Formula & Case & Functional & Remark & 0 K thermochemical threshold energy [eV] \\
\hline
gas-phase electron–TaCl$_3$ collision process yielding the TaCl$_2$⁺ fragment ion, a neutral Cl atom and 2 free electrons & - & B2GP-PLYP-D3(BJ)//ωB97X-D3(BJ) & not checked against measurements; a ground state's spin is unsure & 12.58 \\
gas-phase DEA pathway of IrF(NH$_2$) with IrF⁻ as the ionic fragment and NH$_2$ as the neutral fragment & - & ωB97M-V//ωB97X-D3(BJ) & not checked against measurements; a ground state's spin is unsure & 2.01 \\
the gas-phase ion-pair formation e⁻ + Ni(CO)(PH3) → Ni(CO)⁻ + PH3⁺ + e⁻ & - & ωB97M-V//ωB97X-D3(BJ) & not checked against measurements & 10.89 \\
gas-phase dissociative ionization e⁻ + Htfac → CH3C(O)CHC(CF2)OH⁺ + F + 2 e⁻ & parent molecule: trifluoroacetylacetone (enol) & B2GP-PLYP-D3(BJ)//ωB97X-D3(BJ) & this method's mean absolute error is over its lab check's limit & 12.79 \\